DFT results

reaction AlH(Me-amd)* → AlH* + Me-amd* on Al-terminated θ-CuAl2(001), Me-amd: N,N'-dimethylacetamidinate; harmonic transition-state theory on optB88-vdW//rev-vdW-DF2 (remark: the same calculation in rev-vdW-DF2 missed its lab check on barriers); log10 of the forward rate constant in s⁻¹ (200 °C) 7.7; log10 of the forward rate constant in s⁻¹ (300 °C) 8.9; log10 of the forward rate constant in s⁻¹ (400 °C) 9.8; log10 of the backward rate constant in s⁻¹ (300 °C, per site at unit coverages) 8.3
polar orthorhombic (Pca21) Hf0.5Zr0.5O2 with Ga on 6.25% of the cation sites and compensating vacancies on 1.56% of the O sites, (111) layer strained biaxially by +2%, random alloy modelled by a single Hf15Zr15Ga2O63 SQS, no domain walls, long axis as 1 and polarization direction as 3, fluorite taken as the nonpolar reference; r2SCAN (remark: not checked against measurements); elastic constant C11 154 GPa; elastic constant C22 269 GPa; elastic constant C33 347 GPa; elastic constant C23 70 GPa; elastic constant C13 16 GPa; elastic constant C12 -5 GPa
rhombohedral YOF (R-3m, rhombohedral), zinc-on-yttrium substitution; DD-RSH-CAM (remark: this charge state isn't settled); distance from the Zn atom to its nearest neighbour, O (charge -1) 2.04 Å; displacement of the Zn atom from the lattice site (charge -1) 0.46 Å; distance from the Zn atom to its nearest neighbour, O (charge -3) 2.56 Å; displacement of the Zn atom from the lattice site (charge -3) 0.04 Å
amorphous SiO2 with a surface OH concentration of 4.1 × 10¹⁴ cm⁻², etch step (*O)3Si(OH) + HF(g) + NH3(g) → (*O)2SiF(OH) + *OH + NH3(g) (HF breaking the Si-O back bond, with NH3 as the proton's relay), initial Si site coordination: 4 O at 1.60/1.63/1.64/1.64 Å, A_cell = 1.45 nm²; rev-vdW-DF2//r²SCAN+rVV10 (remark: not checked against measurements; one patch of a glass that a learned potential made; one site of one small amorphous model; the surface is metastable, as it has a lower form); co-adsorption energy of both molecules before reaction (negative if bound) -1.81 eV; reaction energy (from the separated reactants to the separated products) -0.71 eV; reaction energy (from the separated reactants to the separated products, at the best site found) -1.55 eV; reaction energy (from the separated reactants to the adsorbed products, before desorption) -1.41 eV
bare (001) surface of the monoclinic polymorph of WO3, ordered monolayer of the alcohol C10H5F17O (R-OH → RO* + H*, R = 1H,1H,2H,2H-perfluorodecyl, H* on a surface anion); r²SCAN+rVV10 on rev-vdW-DF2 geometries (remark: this kind of calculation missed its lab check; at one density or more, protons moved, so the layer isn't quite the equation's product); packing density with the lowest energy per molecule (out of 1.84 and 3.69) 1.84 molecules/nm²
dissociation of adsorbed SiH3Cl into adsorbed SiH2Cl and H on the Co/Si-terminated CoSi(100) surface; rev-vdW-DF2 (remark: this method missed its lab check; it probably has a faster way to split); activation barrier from the adsorbed reactant 0.35 eV; energy of the transition state relative to the gas-phase reactant -1.22 eV
SiHCl3_ad → SiHCl2_ad + Cl_ad on the (010) facet of ScSi terminated by both Sc and Si (axis lengths c < a < b); RPBE//rev-vdW-DF2 (remark: it probably has a faster way to split; an earlier saddle may be higher; a reactant or product has no intact minimum); energy of the transition state relative to the gas-phase reactant -2.16 eV
AlN, palladium-on-aluminum substitution, most stable configuration of each charge state; DD-r²SCAN (remark: not checked against measurements); relaxation volume (charge +1, Fermi level at the valence band top) 5.2 Å³; relaxation volume (charge +1, Fermi level at the conduction band bottom) 12.2 Å³; slope of the formation energy with tensile biaxial strain in the (001) plane (charge +1, Fermi level at the valence band top) -106 meV/%; slope of the formation energy with tensile strain under uniaxial stress along [100] (charge +1, Fermi level at the valence band top) -38 meV/%
oxygen vacancy near the a-Hf0.5Zr0.5O2/a-SiO2 interface, z = 0.3 Å into a-Hf0.5Zr0.5O2 (z = 0 at interface 1), bonding neighbors: 1 Si, 1 Zr; HSE06 (remark: one site in one model; a lower structure may be missing; this method missed its lab check); effective correlation energy U (charge +1) -1.66 eV
gas-phase reaction SnMe3(CH2Ph) → SnMe3 + CH2Ph; a collision-limit estimate on ωB97M-V//PBE0-D3(BJ) (remark: not checked against measurements); log10 of an upper bound on the high-pressure rate constant in s⁻¹ (200 °C) -7.8; log10 of an upper bound on the high-pressure rate constant in s⁻¹ (300 °C) -3.1; log10 of an upper bound on the high-pressure rate constant in s⁻¹ (400 °C) 0.3
ZrO2:(Ga,F) in the polar Pca2₁ phase, 12.5% cation-site Ga and 6.25% anion-site F, zero pressure, one Zr28Ga4O60F4 SQS; HSE06; mean static permittivity (at fixed strain) 31.8; static permittivity along the long axis a (at fixed strain) 23.2; static permittivity along b (at fixed strain) 27.3; static permittivity along the polar axis c (at fixed strain) 44.7
surface-bound NO on the (111) facet of copper, simulation cell of 0.9 nm² in the surface plane; r²SCAN+rVV10//rev-vdW-DF2; mean adsorption energy per adsorbate (negative if bound) (14.4 per nm²) -1.16 eV; mean adsorption energy per adsorbate (negative if bound) (17.7 per nm²) -0.94 eV
β-Si3N4(0001) with surface group densities of 6.0 nm⁻² for NH2 and 6.0 nm⁻² for NH, etch step (*N)2(*NH)Si(CH3) + HF(g) → (*N)2SiF(CH3)···*NH2 (HF adding across the Si-N back bond (to *NH)), periodic slab with a lateral area of 1.50 nm²; r²SCAN+rVV10 (remark: this method missed its lab check on barriers; a higher saddle may lie on the way); activation barrier (from the adsorbed state) 1.39 eV; transition-state energy (relative to the separated reactants) 0.61 eV; reverse barrier 0.17 eV
wurtzite GaN with 25% Zn and 25% Zr on the cation sublattice, zero pressure, one Ga24Zn12Zr12N48 SQS; HSE06 (remark: not checked against measurements); static permittivity perpendicular to c (at fixed strain) 11.57; static permittivity along c (at fixed strain) 20.65
bare Mo(110), ordered monolayer of the phosphonic acid C4H11O3P (R-PO(OH)2 → RPO3H* + ½ H2, R = butyl), 4.09 molecules per nm², 2 per cell; BEEF-vdW on rev-vdW-DF2 geometries (remark: not checked against measurements); reaction energy per molecule (from the uncoated surface and the gas, negative if favourable) -2.44 eV; work function of the uncoated surface 4.80 eV
the aqueous equilibrium [LaF2(H2O)6]⁺ + F⁻ ⇌ [LaF3(H2O)5] + H2O; ωB97M-V/SMD//B3LYP-D4 with no outer waters (remark: this method missed its lab check; the method's mean absolute error on like measurements is 8.1 log units); log10 of the binding constant at 25 °C 9.3; standard Gibbs energy of reaction at 25 °C -53.3 kJ/mol
Si, substitutional bismuth adjacent to substitutional sulfur, charge +1, atom: Bi with 3 Si at 2.63 Å and 1 S at 3.16 Å, part of the defect; PBEsol ΔSCF on r²SCAN geometries (remark: such values missed their lab check, which had only other elements; one k-point can split like atoms by about 0.3 eV; the frozen core may make Bi's shifts too large); core-level Bi 4f binding-energy shift (relative to Bi on Si's site at charge +1) -0.67 eV
the aqueous equilibrium [Ru(SO4)(H2O)5]⁺ + SO4²⁻ ⇌ [Ru(SO4)2(H2O)4]⁻ + H2O, ligand, in any protonation state: sulfate; r²SCAN-D4/SMD//B3LYP-D4 with 12 explicit outer waters (remark: the same calculation in ωB97M-V/SMD missed its lab check; the method's mean absolute error on like measurements is 1.9 log units; a structure keeps a stray imaginary mode); log10 of the binding constant at 25 °C 4.8
the reaction RhF3* → RhF2* + F* on Si-terminated MnP-type RhSi(011) (axes b < a < c); harmonic transition-state theory on rev-vdW-DF2 (remark: this method missed its lab check on barriers; a reactant or product has no intact minimum; further bonds break past the saddle); log10 of the forward rate constant in s⁻¹ (200 °C) 12.5; log10 of the forward rate constant in s⁻¹ (300 °C) 12.6; log10 of the forward rate constant in s⁻¹ (400 °C) 12.7
isolated neutral Mo–Ag atom pair, lowest-lying state found, unrestricted orbitals; scalar-relativistic r²SCAN; net number of unpaired spins (2.2 Å apart) 5; net number of unpaired spins (2.4 Å apart) 5
gas-phase dissociative electron attachment e⁻ + Htfac → CF3C(OH)CHC(O)CH2 + H⁻, parent molecule: trifluoroacetylacetone (enol); ωB97M-V//ωB97X-D3(BJ) (remark: not checked against measurements); thermochemical threshold energy at 0 K 3.32 eV
interstitial O in amorphous InGaZnO4 of low density (4.75 g/cm³), at a site where it rests at charge 0 as a peroxide ion, with O bonded to Zn at 1.92 Å, In at 2.20 Å, and O bonded to In at 2.14 Å, In at 2.31 Å; HISS (remark: a learned potential made the glass; not checked against measurements, and a related check on crystals missed; a single hole may be bound too weakly; one site in one model; includes a lasting rearrangement of the glass); transition level below conduction band (0/-1) 0.53 eV; transition level below conduction band (-1/-2) 1.52 eV; transition level above valence band (0/-1) 3.11 eV; transition level above valence band (-1/-2) 2.12 eV
O vacancy near the SiO2/Si0.5Ge0.5(001) interface, with Si0.5Ge0.5 strained to Si, a-SiO2 side, 4.5 Å from interface 2, site with 2 Si nearest neighbors; HSE06 (remark: one site in one model; this method missed its lab check); isotropic Si-29 hyperfine coupling of the atom with the most spin (charge state +1) -1140.8 MHz
dissociative electron attachment to gas-phase BeCl2 yielding Cl⁻ and BeCl; r²SCAN-D4//ωB97X-D3(BJ) (remark: not checked against measurements); thermochemical threshold energy at 0 K 1.87 eV
defect complex V_O + 2 F near the heterointerface of an amorphous SiO2 film on amorphous InGaZnO4, distance from interface 2 into the amorphous InGaZnO4: 2.2 Å; HSE06 (remark: one site in one model; the defect moves or rebonds away from this site; an unsure charge correction; a lower structure may be missing; not checked against measurements); binding energy (positive if bound) relative to 2 free F atoms (Fermi level at the VBM of amorphous InGaZnO4) 3.47 eV; binding energy (positive if bound) relative to 2 free F atoms (Fermi level at mid-gap of amorphous InGaZnO4) 6.09 eV; binding energy (positive if bound) relative to 2 free F atoms (Fermi level at the CBM of amorphous InGaZnO4) 8.72 eV
GaAs, silicon at an interstitial site, 1×10²⁰ cm⁻³ of defects in the +2 charge state, neglecting phonon-carrier scattering; PBEsol (partly with r²SCAN force constants) + T-matrix and Boltzmann transport (remark: the same calculation in r2SCAN missed its lab check on dopants that give free carriers; the defect's scattering is probably a little low; from a small supercell, whose images affect the defect strongly); mean phonon-defect scattering rate from the force-constant change alone (0.5 THz) 0.012 ns⁻¹; mean phonon-defect scattering rate from the force-constant change alone (1 THz) 0.23 ns⁻¹; mean phonon-defect scattering rate from the force-constant change alone (1.5 THz) 4.7 ns⁻¹; mean phonon-defect scattering rate from the force-constant change alone (2 THz) 39 ns⁻¹; mean phonon-defect scattering rate from the force-constant change alone (3 THz) 73 ns⁻¹; mean phonon-defect scattering rate from the force-constant change alone (4 THz) 320 ns⁻¹
bare W(110), reaction MoCl5 → MoCl4* + Cl* at a full inhibitor layer of diethyl disulfide (bound by Et2S2 → 2 C2H5S*; 2.7 per nm²), less one molecule per cell,, 1.48 nm² cell; rev-vdW-DF2//r²SCAN+rVV10 (remark: not checked against measurements; from a constrained structure, not a true saddle; the inhibitors move aside, over an unknown barrier); transition-state energy (relative to the separated reactants) -5.74 eV; activation barrier (from the adsorbed state) 0.46 eV; shift of the transition-state energy by the inhibitor (inhibited less uninhibited surface, each at its best site) 0.40 eV
isolated neutral Al–Os atom pair, lowest electronic state identified; scalar-relativistic r²SCAN; highest occupied orbital energy (1.2 Å apart) -4.41 eV; highest occupied orbital energy (1.3 Å apart) -3.78 eV; highest occupied orbital energy (1.4 Å apart) -4.60 eV; highest occupied orbital energy (1.5 Å apart) -4.13 eV; highest occupied orbital energy (1.6 Å apart) -4.50 eV; highest occupied orbital energy (1.8 Å apart) -4.40 eV
isolated neutral Ti–Sb atom pair, lowest state found, E_int/Vnn, with Vnn the nuclear repulsion energy; scalar-relativistic r²SCAN (remark: not checked against measurements); screening function (0.25 Å apart) 0.177; screening function (0.3 Å apart) 0.137; screening function (0.35 Å apart) 0.108; screening function (0.4 Å apart) 0.0863; screening function (0.45 Å apart) 0.0704; screening function (0.5 Å apart) 0.0583
tetragonal (P42/nmc) ZrO2 with Ge on 12.5% of the cation sites, with the dopants clustered on neighbouring sites, stress-free, Zr28Ge4O64 cell; r²SCAN+rVV10 (remark: this method missed its lab check); energy relative to the polar Pca21 phase -6.9 meV per formula unit
Ga dangling bond back-bonded to three N atoms near the interface of SiO2 on the polar faces of GaN, 0.7 Å into the GaN from interface 1, the Ga face, (0001), of GaN against SiO2, total charge 0, reaction: among the atoms of Ga• + HCl, a step that breaks O-H and forms Ga-Cl; HSE06 (remark: one path at one site in one model; an end point may not be fully relaxed; the end is hardly a minimum; the products have a lower arrangement; not checked against measurements); energy of the final state relative to the neutral dangling bond alone and HCl in the gas 0.85 eV
NiAs-type PdSb; RPBE + Boltzmann transport with electron-phonon scattering (remark: the same calculation in r2SCAN missed its lab check on Hall coefficients for a constant mean free path); ordinary weak-field Hall coefficient at 295 K (negative if electron-like) (field along a) -1.25 ×10⁻¹⁰ m³/C; ordinary weak-field Hall coefficient at 295 K (negative if electron-like) (field along c) -1.89 ×10⁻¹⁰ m³/C; ordinary weak-field Hall coefficient at 295 K (negative if electron-like) (averaged over directions) -1.46 ×10⁻¹⁰ m³/C; phonon-limited Hall mobility at 295 K (from the means over directions) 9.1 cm²/(V s)